DFT results

1. Ir4Bi3AsS4 (R3): GW (G0W0 from r2SCAN) calculated energy band gap 1.45 eV
2. Pd3S2(0001) surface (R32), 10.3 Å film: HSE06 calculated energy band gap 0.00 eV
3. MgAu4CuAl2 (R-3m): HSE12 calculated energy band gap 0.00 eV
4. LiF2H(10-10) surface (R-3m), 5.2 Å film: HSE06 calculated energy band gap 8.32 eV
5. CsRbY2Se4 (P-6m2), (11-20) surface, 8.4 Å film: HSE06 calculated energy band gap 3.08 eV
6. L12 PtNi3(111) surface (Pm-3m), 8.3 Å film: LDA calculated energy band gap 0.00 eV
7. CsH2PO4 (Fdd2): DD-PBE0 calculated energy band gap 9.43 eV
8. Sr2Zn4AlSn3 (P-4m2): LDA calculated energy band gap 0.00 eV
9. ThCd2(11-20) surface (P6/mmm), 5.0 Å film: PBEsol calculated energy band gap 0.00 eV
10. Ca2Zn4Al3Sn (C222): r2SCAN calculated energy band gap 0.00 eV
11. Ta2NbMo5(100) surface (I4/mmm), 6.7 Å film: PBEsol calculated energy band gap 0.00 eV
12. Mg2Pb3S4Se (R-3m): HSEsol calculated energy band gap 0.80 eV